Simulation summary

crystal, space group, system, functional, remark, result
neutral O atom interacting with a neutral Cs atom in vacuum, -, "lowest electronic state found, positive when Cs carries the partial positive charge", scalar-relativistic r2SCAN, -, dipole moment at a separation of 1.1 Å 0.90 D; dipole moment at a separation of 1.2 Å 0.92 D; dipole moment at a separation of 1.3 Å 1.22 D; dipole moment at a separation of 1.4 Å 1.69 D; dipole moment at a separation of 1.5 Å 2.27 D; dipole moment at a separation of 1.6 Å 2.90 D
non-crystalline Zr2Al2O7, -, "reaction Al-O + H2O → Al-OH + H-O of one molecule with one Al-O bond, one site chosen for a low-lying TS, bond length 1.81 Å, attacked Al neighbors: 5 O, leaving O neighbors: 1 Al + 2 Zr, angles to the bond: 101°, 125°", PBE0-D3(BJ) on r2SCAN+rVV10 geometries, a learned potential made the glass; the attacked bond doesn't fully break, calculated zone-centre energy gap of the cell at the reaction's saddle point 5.96 eV; calculated Γ-point electronic gap of the cell in the reaction's final state 5.86 eV
monoclinic ZrO2, P21/c, "Ru on Zr's site, net spin 2 μB at charge +2 and 3 μB at charge +1", HSE06, the spin is unsure; a lower electronic state was found; such values missed their lab check, "effective mode energy in charge state +2, one-dimensional +2/+1 configuration coordinate 34 meV; reorganisation energy λ for q = +1, starting at the q = +2 equilibrium geometry 1.56 eV; Huang-Rhys parameter for charge state +1, from the relaxed geometry of charge state +2 53; effective mode energy in charge state +1, one-dimensional +2/+1 configuration coordinate 26 meV; emission linewidth at 0 K for electron capture by the +2 charge state 0.56 eV"
surface dissociation step CH2CC* + * → CHCC* + H* on Al/Co-terminated CoAl(110), -, -, r2SCAN+rVV10//rev-vdW-DF2, the same calculation in rev-vdW-DF2 missed its lab check; the slab's lower magnetic state isn't used, transition-state energy relative to the adsorbed reactant 0.77 eV
"molybdenum cluster containing 4 atoms, supported on copper(111)", -, "lowest-energy geometry found, no chemical reaction with the support", r2SCAN+rVV10, this method missed its lab check, energy released per atom when isolated adatoms aggregate into the cluster (positive if exothermic) 1.42 eV; energy to remove one atom from the cluster as an isolated adatom 1.87 eV; energy per metal atom referenced to the bulk phase of the metal 2.03 eV; Eb/n relative to isolated gas-phase atoms (positive = bound) 3.96 eV; energy required to break up into separate 2- and 2-atom clusters on the surface 1.65 eV
rutile TiO2 with 2 Al for Ti and 1 O vacancy in 16 formula units, -, "lowest arrangement found, (100) film at 0% biaxial strain, space group Cm, the ideal rutile cell's axes", PBEsol, the same calculation in r2SCAN+rVV10 missed its lab check; functionals give different space groups; r2SCAN+rVV10 missed a lab check of how strain shifts anatase's soft mode; undoped rutile TiO2 comes out much too soft, soft TO mode frequency for E ∥ a 66 cm⁻¹; soft phonon frequency for polarization along b 66 cm⁻¹; polar soft-mode frequency ωSM along c 66 cm⁻¹; soft-mode share of the a-axis lattice permittivity 0.26; fraction of the b-axis ionic permittivity due to the soft mode 0.26; proportion of the ionic dielectric response along c arising from the soft phonon 0.40
zinc-blende SiC, -, iridium substituting for silicon, r²SCAN, -, "nearest-neighbour Ir–C distance, charge state +1 1.99 Å; Ir off-site displacement, q = +1 0.01 Å; nearest-neighbour Ir–C distance, charge state 0 2.01 Å; Ir off-site displacement, q = 0 0.01 Å"
orthorhombic Hf0.5Zr0.5O2(100) on amorphous SiO2, -, O atom (bonded to 1 Zr at 1.89 Å and 1 Hf at 1.94 Å with an angle of 124°; 5.1 Å from the defect's centre; 0.1 Å into the orthorhombic Hf0.5Zr0.5O2 from the interface) at an O vacancy (charge 0; 0.7 Å into the amorphous SiO2 from the interface) in a stack, r2SCAN ΔSCF on HSE06 geometries, atoms' shifts narrowly missed their lab check; one small model of the interface; the alloy is an ordered stand-in; atoms move off their sites; not converged with the cell's size, O 1s chemical shift relative to the same atom in the absence of the defect -1.74 eV
gas-phase dissociation AlMe(tBu) → AlMe + tBu, -, -, r2SCAN-D4//ωB97X-D3(BJ), not checked against measurements, BDE at 0 K 1.37 eV
underdense amorphous InGaZnO4 of density 5.53 g/cm³, -, "Ga atom (bonded to 4 O; 3.72 Å from the defect) at interstitial H (charge -1; as H on metal; nearest metals In at 1.9 Å, In at 2.0 Å, Zn at 2.2 Å, Ga at 3.2 Å and Zn at 3.3 Å)", r²SCAN, "not checked against measurements; a learned potential made the glass; usually not the lowest form at this charge; without the cell's charged background, about 0.2 eV higher per unit of positive charge; with the core hole its sign may differ", initial-state Ga 1s core-level shift (CLS) from the mean Ga binding energy in the defect-free film -0.07 eV; initial-state chemical shift of the Ga 1s XPS binding energy from the same atom's defect-free value -0.16 eV
ligand substitution reaction [Co(H2O)6]³⁺ + C2H3N3 → [Co(C2H3N3)(H2O)5]³⁺ + H2O in water, -, "ligand, in any protonation state: 1,2,4-triazole", DLPNO-CCSD(T)/CBS//B3LYP-D4 plus ωB97M-V/SMD solvation with no outer waters, the same calculation in ωB97M-V/SMD missed its lab check; the method's mean absolute error on like measurements is 9.5 log units, decadic logarithm of the complexation constant at 25 °C 8.3
isolated Zn atom dissolved in a-SiO2 (OH:Si = 1:6), -, "in charge state +2, EF = (E_VBM + E_CBM)/2, averaged over the most favourable site per cell", r²SCAN, not checked against measurements; the glass is a bond-switching model, incorporation energy with respect to bulk Zn 2.02 eV; solution energy (atomic Zn reference) 0.55 eV
gas-phase negative-ion formation process MgBr + e⁻ → Br⁻ + Mg, -, -, ωB97M-V//ωB97X-D3(BJ), not checked against measurements, thermodynamic energy threshold E_thr at 0 K -0.84 eV
"second intermediate in the aqueous cleavage of the Zn-O bond of Zn(OH)(H2O)2-OZn(OH)(H2O)2 (a cluster model of an oxide of In, Ga, Zn or Sn, such as IGZO or ITO) by H2PO4⁻", -, "3 further explicit waters, etchant at 1 mol/L, a path on which the metal first binds the new group; at this point: with the bond whole and a new group other than water on the metal", B3LYP-D4/C-PCM, -, internuclear distance of the scissile Zn–O bond to the leaving group 2.035 Å
c-Si, -, "cadmium at an interstitial site, charge +1, spin 1/2, about Td symmetry, nucleus: Si with 4 Si at 2.36 Å, 7.08 Å from the atom with the most spin, mean of 4 alike", HSE06, this charge is never the stable one; probably depends on the cell's size, net spin within the atom's Voronoi cell 0.001 electrons
interstitially C-doped (2 -3 5)/(-1 0 -1) asymmetric GB (104°) in the MnP-type phase of NiSi, -, "ML-potential energy ranking 76 of 147 (1 = lowest energy), solute loading 0.79 atoms per nm²", LAK + Landauer transport, the same calculation in r2SCAN missed its lab check on pure metals' clean boundaries; may depend on the cell's size; may not be converged, "ΔRA relative to the clean boundary 0.16 fΩ m²; Sharvin-corrected specific resistance 2.17 fΩ m²; average electron reflection coefficient, incident from the (2 -3 5) grain 54.8 %; average electron reflection coefficient, incident from the (-1 0 -1) grain 57.9 %; G/A (Landauer) 0.2597 ×10¹⁵ S/m²"
β-Si3N4, "P6_3/m, #176", "boron substituting for silicon, -1 charge state, 1 × 10²⁰ defects per cm³, excluding phonon scattering by free carriers", PBEsol (partly with r2SCAN force constants) + T-matrix and Boltzmann transport, the same calculation in r2SCAN missed its lab check on dopants that give free carriers; this method makes the pure crystal's conductivity far too high, "average phonon-defect relaxation rate 1/τ at 2 THz, mass mismatch only 0.056 ns⁻¹; average phonon-defect relaxation rate 1/τ at 3 THz, mass mismatch only 0.34 ns⁻¹; average phonon-defect relaxation rate 1/τ at 4 THz, mass mismatch only 0.77 ns⁻¹; average phonon-defect relaxation rate 1/τ at 6 THz, mass mismatch only 4.6 ns⁻¹; average phonon-defect relaxation rate 1/τ at 8 THz, mass mismatch only 16 ns⁻¹; average phonon-defect relaxation rate 1/τ at 12 THz, mass mismatch only 25 ns⁻¹"
α-quartz SiO2, P3221, "C on O's site next to Sn on Si's site, charge -1, spin 1/2, about C1 symmetry, nucleus: O with 2 Si at 1.59 to 1.62 Å, 2.76 Å from the atom with the most spin", r2SCAN on HSE06 geometries, -, eQV_zz/h at the ¹⁷O nucleus -4.83 MHz; net spin within the atom's Voronoi cell 0.007 electrons
neutral Na atom interacting with a neutral Rh atom in vacuum, -, "lowest state found, E_int/Vnn, with Vnn the nuclear repulsion energy", scalar-relativistic r2SCAN, not checked against measurements, screening function at r = 0.5 Å 0.0679; screening function at r = 0.6 Å 0.0454; screening function at r = 0.7 Å 0.0314; screening function at r = 0.8 Å 0.0224; screening function at r = 0.9 Å 0.0161; screening function at r = 1 Å 0.0114
gas-phase dissociation 4-MeC6H4NH2 → C7H8N (SMILES Cc1ccc([NH])cc1) + H, -, parent molecule: 4-methylaniline, r2SCAN-D4//ωB97X-D3(BJ), not checked against measurements, BDE at 0 K 3.64 eV
reaction Ti(Cp)* → Ti* + (Cp)* on Si-terminated C49-TiSi2(021) (axes a < c < b), -, -, rev-vdW-DF2, "this method missed its lab check; no saddle, and the path may rise further", "maximum energy along the proposed reaction path, relative to the adsorbed reactant 2.37 eV"
"In-doped m-Hf0.5Zr0.5O2 (P21/c), 12.5 cat% In, with 3.12% compensating O vacancies", -, "relaxed lattice parameters and positions (zero stress), one Hf14Zr14In4O62 SQS, no configurational averaging", r2SCAN+rVV10, -, density 7.754 g/cm³; effective infrared-active mode frequency 342 cm⁻¹
gaseous SnMe3(NCO), -, -, PBE0-D3(BJ), -, dipole moment 4.55 D; E_HOMO -7.69 eV; calculated HOMO–LUMO gap 7.08 eV; ZPE 318.3 kJ mol⁻¹; entropy at 298 K and standard pressure 456 J/(mol K); wavenumber of the strongest IR-active mode in the harmonic approximation 2342 cm⁻¹
aqueous oxidation of the Si-H bond of Si(SiH3)3-H (a cluster model of silicon) by H2O2 with NH3, -, "1 mol dm⁻³ preassociated etchant, 3 further water molecules treated explicitly, oxidation in more than one elementary step", PBE0-D3(BJ)/SMD//B3LYP-D4, this method missed its lab check, "ΔG(separated reactants → reactant complex) at 25 °C 32.6 kJ mol⁻¹; first transition-state free energy referenced to the reactants at infinite separation (silicon–oxygen bond formation, 25 °C) 73.6 kJ mol⁻¹; Gibbs free energy of the intermediate (adduct) relative to the separated reactants at 25 °C 60.5 kJ mol⁻¹; ΔG(isolated reactants → TS2) at 25 °C (H-O forms while Si-H and O-O break in TS2) 109.4 kJ mol⁻¹; G(product complex) − G(separated reactants) at 25 °C -379.9 kJ mol⁻¹"
the reaction Ru(dmbd)(CO)3* + O* → Ru(dmbd)(CO)2* + CO2* on Ru(10-11), -, "dmbd: 2,3-dimethylbutadiene", rev-vdW-DF2, "this method missed its lab check; only an estimate, as no saddle converged", ΔE‡ from the separately adsorbed reactants 1.64 eV
Ir(111)-(2×2) with 0.25 ML of O in fcc sites, -, "surface Ir atom (bonded to 9 Ir, and to C of the adsorbate; 1.1 Å below the adsorbate-free surface's top heavy atom) beside reacted COS (split into CO (on Ir) and S (on Ir)), surface coverage 0.98 nm⁻²", r2SCAN on r2SCAN+rVV10 geometries, other products may be lower, "Bader atomic charge q(Ir) in the electronic ground state 0.10 e; final-state Bader charge of Ir, including the core-hole charge -0.06 e"
polar orthorhombic (Pca21) ZrO2 with Ce on 9.38% of the cation sites, -, "unstressed, a single quasi-random Zr29Ce3O64 supercell, uniform P reversal in which polar and spacer layers trade places", r2SCAN+rVV10, this method missed its lab check; real films switch at far lower fields, "forward intrinsic coercive field (maximum-slope estimate from the switching path) 7.7 MV/cm; intrinsic switching field from the maximum slope of the energy path, backward 7.2 MV/cm"
"AlN(0001), with NH2 on three in four of the top Al atoms and NH3 on the rest", -, "reaction N-H* + Ru(EtCp)(NC4H4) → N-Ru(EtCp)* + pyrrole (Ru(EtCp)(NC4H4) = (ethylcyclopentadienyl)(pyrrolyl)ruthenium), 1.00 nm² cell", rev-vdW-DF2//r2SCAN+rVV10, not checked against measurements; the polar slab has an unscreened field, overall energy change from isolated reactants to isolated products (with annealing of the surface) 0.88 eV
gas-phase reaction Co(acac)(C2H4)2 + H2 → CoH(C2H4)2 + Hacac, -, acac: acetylacetonato, transition-state theory on ωB97M-V//PBE0-D3(BJ), not checked against measurements; the saddle lies below the separated products; a ground state's spin is unsure; oxidative addition wasn't searched, "log10(k′/s⁻¹), with k′ the pseudo-first-order rate constant at 100 Pa co-reactant and 200 °C -8.9; log10(k′/s⁻¹), with k′ the pseudo-first-order rate constant at 100 Pa co-reactant and 300 °C -6.6; log10(k′/s⁻¹), with k′ the pseudo-first-order rate constant at 100 Pa co-reactant and 400 °C -5.0"
reaction [Pb(H2O)6]²⁺ + Cl⁻ ⇌ [PbCl(H2O)3]⁺ + 3 H2O in aqueous solution, -, -, DLPNO-CCSD(T)/CBS//B3LYP-D4 plus ωB97M-V/SMD solvation with no outer waters, the same calculation in ωB97M-V/SMD missed its lab check; the method's mean absolute error on like measurements is 9.5 log units, decadic logarithm of the complexation constant at 25 °C 13.0
neutral V atom interacting with a neutral Fe atom in vacuum, -, "CM-frame energies, classical scattering off the repulsive wall of the lowest electronic state found", scalar-relativistic r2SCAN, not checked against measurements, cross section for momentum transfer at an energy of 100 eV 2.78 Å²; cross section for momentum transfer at an energy of 300 eV 1.77 Å²; cross section for momentum transfer at an energy of 1000 eV 0.990 Å²; cross section for momentum transfer at an energy of 3000 eV 0.509 Å²
Al(CH3)I2(ads) → Al(CH3)I(ads) + I(ads) on the Mo(110) surface, -, -, harmonic transition-state theory on optB88-vdW//rev-vdW-DF2, the same calculation in rev-vdW-DF2 missed its lab check on barriers; a bond is so stretched that an adsorbate may be little more than its pieces; a pose with a barely broken bond is lower; the path may not begin at the reactant's pose, "200 °C forward rate constant, log10(k/s⁻¹) -19.8; 300 °C forward rate constant, log10(k/s⁻¹) -14.1; 400 °C forward rate constant, log10(k/s⁻¹) -10.1"